cyclo[C(CH3)CH2CH2CH2CH]* → cyclo[C(CH3)CH2CH2CHCH]* + H* on Ir(111)
functional: harmonic transition-state theory on optB88-vdW//rev-vdW-DF2
remark: the same calculation in rev-vdW-DF2 missed its lab check on barriers
base-10 logarithm of the forward reaction rate constant in s⁻¹ at 200 °C: 8.3
base-10 logarithm of the forward reaction rate constant in s⁻¹ at 300 °C: 9.2
base-10 logarithm of the forward reaction rate constant in s⁻¹ at 400 °C: 9.8
log10 of the backward rate constant in site⁻¹ s⁻¹ at 300 °C and unit coverages: 5.7
log10 of the probability of reaction per surface impingement from the gas at 300 °C: 0.0

loss of one H atom from adsorbed CH2N to the Al/Sc-terminated Al3Sc(111) surface, leaving HCN* and H*
functional: harmonic transition-state theory on rev-vdW-DF2
remark: this method missed its lab check on barriers
base-10 logarithm of the forward reaction rate constant in s⁻¹ at 200 °C: 3.6
base-10 logarithm of the forward reaction rate constant in s⁻¹ at 300 °C: 5.2
base-10 logarithm of the forward reaction rate constant in s⁻¹ at 400 °C: 6.3
log10 of the backward rate constant in site⁻¹ s⁻¹ at 300 °C and unit coverages: 6.4

the reaction RuO(dmbd)* → RuO* + dmbd* on Ru(10-11), dmbd: 2,3-dimethylbutadiene
functional: harmonic transition-state theory on r2SCAN+rVV10//rev-vdW-DF2
remark: the same calculation in rev-vdW-DF2 missed its lab check on barriers; the barrier may be far too high, as the path may not begin at the reactant's lowest pose; an earlier saddle may be higher; only an estimate, as no saddle converged
base-10 logarithm of the forward reaction rate constant in s⁻¹ at 200 °C: -2.4
base-10 logarithm of the forward reaction rate constant in s⁻¹ at 300 °C: 0.3
base-10 logarithm of the forward reaction rate constant in s⁻¹ at 400 °C: 2.2
log10 of the backward rate constant in site⁻¹ s⁻¹ at 300 °C and unit coverages: -0.3

elementary step CH2N(C)CHC* → CH2NC* + CHC* on Ni-terminated δ-phase Ni2Si(100) (b < a < c setting)
functional: harmonic transition-state theory on rev-vdW-DF2
remark: this method missed its lab check on barriers
base-10 logarithm of the forward reaction rate constant in s⁻¹ at 200 °C: 6.8
base-10 logarithm of the forward reaction rate constant in s⁻¹ at 300 °C: 7.9
base-10 logarithm of the forward reaction rate constant in s⁻¹ at 400 °C: 8.8
log10 of the backward rate constant in site⁻¹ s⁻¹ at 300 °C and unit coverages: 0.5

SiHCl2* dissociation into SiCl2* and H* on the Si-terminated C49-TiSi2(021) surface (a < c < b)
functional: harmonic transition-state theory on r2SCAN+rVV10//rev-vdW-DF2
remark: the same calculation in rev-vdW-DF2 missed its lab check on barriers
base-10 logarithm of the forward reaction rate constant in s⁻¹ at 200 °C: 7.5
base-10 logarithm of the forward reaction rate constant in s⁻¹ at 300 °C: 8.5
base-10 logarithm of the forward reaction rate constant in s⁻¹ at 400 °C: 9.2
log10 of the backward rate constant in site⁻¹ s⁻¹ at 300 °C and unit coverages: 5.4

reaction Rh(cod)(Cp)* + O* → Rh(cyclo[CH2CH2CHCHCH2CHCHCH])(Cp)* + OH* on Rh(111) precovered with 7.6 O per nm², 1.57 nm² cell, cod: 1,5-cyclooctadiene
functional: harmonic transition-state theory on optB88-vdW//rev-vdW-DF2
remark: the same calculation in rev-vdW-DF2 missed its lab check on clean surfaces' barriers; the layer rearranges into a higher form than its reference, and a lower one may exist; the search may have missed a lower arrangement of the layer; may be too fast, as any rise to the separated fragments isn't counted
200 °C forward rate constant per site at unit coverages, log10(k/s⁻¹): 6.3
300 °C forward rate constant per site at unit coverages, log10(k/s⁻¹): 7.6
400 °C forward rate constant per site at unit coverages, log10(k/s⁻¹): 8.5

the reaction TaH2* → TaH* + H* on N-terminated ε-TaN(10-11)
functional: harmonic transition-state theory on RPBE//rev-vdW-DF2
remark: no saddle, as the path falls straight to the products
base-10 logarithm of the forward reaction rate constant in s⁻¹ at 200 °C: 7.4
base-10 logarithm of the forward reaction rate constant in s⁻¹ at 300 °C: 8.3
base-10 logarithm of the forward reaction rate constant in s⁻¹ at 400 °C: 9.0
log10 of the backward rate constant in site⁻¹ s⁻¹ at 300 °C and unit coverages: 8.9

reaction Ru(C6H6)(chd)* → Ru(cyclo[CH2CHCHCHCHCH])(C6H6)* + H* on Ru/Si-terminated CsCl-type RuSi(110), chd: 1,3-cyclohexadiene
functional: harmonic transition-state theory on r2SCAN+rVV10//rev-vdW-DF2
remark: the same calculation in rev-vdW-DF2 missed its lab check on barriers
base-10 logarithm of the forward reaction rate constant in s⁻¹ at 200 °C: 7.1
base-10 logarithm of the forward reaction rate constant in s⁻¹ at 300 °C: 8.1
base-10 logarithm of the forward reaction rate constant in s⁻¹ at 400 °C: 8.9
log10 of the backward rate constant in site⁻¹ s⁻¹ at 300 °C and unit coverages: 2.8
log10 of the probability of reaction per surface impingement from the gas at 300 °C: -1.1

loss of one H atom from adsorbed CH3CNHCH2 to the Ni/Si-terminated NiSi(111) surface, leaving CH3CNCH2* and H*
functional: harmonic transition-state theory on rev-vdW-DF2
remark: this method missed its lab check on barriers
base-10 logarithm of the forward reaction rate constant in s⁻¹ at 200 °C: 3.0
base-10 logarithm of the forward reaction rate constant in s⁻¹ at 300 °C: 4.6
base-10 logarithm of the forward reaction rate constant in s⁻¹ at 400 °C: 5.7
log10 of the backward rate constant in site⁻¹ s⁻¹ at 300 °C and unit coverages: 0.8

Al(N(CH3)2)(Me-amd) dissociation to Al(N(CH3)2) + Me-amd on CoAl(110) (Al/Co-terminated, all species adsorbed), Me-amd: N,N'-dimethylacetamidinate
functional: harmonic transition-state theory on RPBE//rev-vdW-DF2
base-10 logarithm of the forward reaction rate constant in s⁻¹ at 200 °C: 2.7
base-10 logarithm of the forward reaction rate constant in s⁻¹ at 300 °C: 4.3
base-10 logarithm of the forward reaction rate constant in s⁻¹ at 400 °C: 5.4
log10 of the backward rate constant in site⁻¹ s⁻¹ at 300 °C and unit coverages: 6.8

H-transfer step from adsorbed CH3C(C)O to the Mo(110) surface, CH3C(C)O* → CH2C(C)O* + H*
functional: harmonic transition-state theory on RPBE//rev-vdW-DF2
base-10 logarithm of the forward reaction rate constant in s⁻¹ at 200 °C: 6.1
base-10 logarithm of the forward reaction rate constant in s⁻¹ at 300 °C: 7.2
base-10 logarithm of the forward reaction rate constant in s⁻¹ at 400 °C: 8.0
log10 of the backward rate constant in site⁻¹ s⁻¹ at 300 °C and unit coverages: 6.4

Cl-transfer step from adsorbed CoCl2 to the Co(0001) surface, CoCl2* → CoCl* + Cl*
functional: harmonic transition-state theory on rev-vdW-DF2
remark: this method missed its lab check on barriers; it probably has a faster way to split
base-10 logarithm of the forward reaction rate constant in s⁻¹ at 200 °C: 10.1
base-10 logarithm of the forward reaction rate constant in s⁻¹ at 300 °C: 10.5
base-10 logarithm of the forward reaction rate constant in s⁻¹ at 400 °C: 10.9
log10 of the backward rate constant in site⁻¹ s⁻¹ at 300 °C and unit coverages: 10.8
log10 of the probability of reaction per surface impingement from the gas at 300 °C: 0.0